{"compound": "Gd2Si2O7", "space_group": "C2/m", "method": "PBEsol", "a [Å]": 6.947, "length of lattice vector b [Å]": 9.084, "lattice constant c [Å]": 4.750, "ρ [g/cm3]": 5.459, "⟨d_NN⟩ [Å]": 1.752, "angle β between the conventional lattice vectors a and c [°]": 101.5, "measured": "Gd2Si2O7 (Pna21): density 5.33 g/cm³ (directly measured density)"}